{"formula": "HfNbCN", "sg": "R3m", "case": "(11-20) surface, 7.9 Å film", "xc": "rev-vdW-DF2", "E_vac − E_F [eV]": 3.80}
{"formula": "Ge₂IrNiTi₂ (100) surface", "sg": "Pmn2₁, #31", "case": "slab thickness = 3.9 Å", "xc": "PBE", "average nearest-neighbor distance ⟨d_NN⟩ [Å]": 2.452, "distance between the top and bottom atomic planes of the slab [Å]": 3.023, "shortest interatomic distance [Å]": 2.420}
{"formula": "Al₃As₄BGa₄N₄", "sg": "P3m1, #156", "xc": "PBEsol", "ΔH_f [eV per atom]": -0.23}
{"formula": "ordered Sn₀.₂₅Ge₀.₇₅ (112̄0) surface", "sg": "R3m, #160", "case": "hydrogen-terminated film, 6.4 Å thick", "xc": "revPBE+D3(BJ)", "ionization potential (IP) [eV]": 4.60}
{"formula": "HLi₄N (110) surface", "sg": "I4₁/a, #88", "case": "slab thickness = 5.1 Å", "xc": "PBE+D2", "electron affinity (EA) [eV]": 1.66}
{"formula": "GaAlN2", "sg": "P3m1", "case": "Zn substituting for Al (site 2 of 3), 8.33% Zn", "xc": "PBEsol", "remark": "doubtful: the moment doesn't fit the electron count, so bands are partly filled on this k-mesh", "net spin magnetisation per cell [μB]": 0.709, "largest local magnetic moment (spin contribution) [μB]": 0.137}
{"formula": "Ca₂Cu (010) surface", "sg": "Pnma, #62", "case": "slab thickness = 4.1 Å", "xc": "r2SCAN", "E_vac − E_F [eV]": 2.75}
{"formula": "Al₆Cu₂Mo₂Ta", "sg": "Cm, #8", "case": "neutral Al vacancy (next to 6 Al, 2 Cu, 3 Mo and 1 Ta), 33-atom supercell, elemental reference states", "xc": "PBE", "formation enthalpy [eV]": 2.20}